Calculated properties

Crystal; Method; Remark; Result
one Se atom on free-standing monolayer H-phase WS2 with the closest cross-face pair of S vacancies; transition-state theory on RPBE-D3(0) on r2SCAN+rVV10 geometries; "not checked against measurements; bonds of the sheet break open; assumes that the spin changes freely; rough, by a factor of ten or more; no tunnelling"; "log10 of the rate constant in s⁻¹ for crossing the barrier through the sheet from the landing site at 25 °C -63.2; log10 of the rate constant in s⁻¹ for crossing the barrier through the sheet from the landing site at 400 °C -21.0"
one H atom on freestanding h-BN monolayer with a V_B defect having its 3 rim sites occupied by substitutional O; transition-state theory on HSE06-D3(BJ) on r2SCAN+rVV10 geometries; "not checked against measurements; the atom probably desorbs more easily than it passes; rough, by a factor of ten or more; no tunnelling"; "log10 of the rate constant in s⁻¹ for crossing the barrier through the sheet from the landing site at 25 °C -12.3; log10 of the rate constant in s⁻¹ for crossing the barrier through the sheet from the landing site at 400 °C 0.6"
one Se atom on free-standing pristine monolayer 1H-MoS2; transition-state theory on RPBE-D3(0) on r2SCAN+rVV10 geometries; "not checked against measurements; bonds of the sheet break open; the guest pulls one of the sheet's atoms from its place; the atom probably desorbs more easily than it passes; rough, by a factor of ten or more; no tunnelling"; "log10 of the rate constant in s⁻¹ for crossing the barrier through the sheet from the landing site at 25 °C -101.5; log10 of the rate constant in s⁻¹ for crossing the barrier through the sheet from the landing site at 400 °C -38.6"
one He atom interacting with a free-standing 1H-MoSe2 monolayer containing one V_Se on its top face; transition-state theory on rev-vdW-DF2 on r2SCAN+rVV10 geometries; "not checked against measurements; rough, by a factor of ten or more; no tunnelling"; "log10 of the crossing frequency in s⁻¹ through a single pore from the gas at 1 bar, 25 °C -70.6; log10 of the crossing frequency in s⁻¹ through a single pore from the gas at 1 bar, 400 °C -27.6"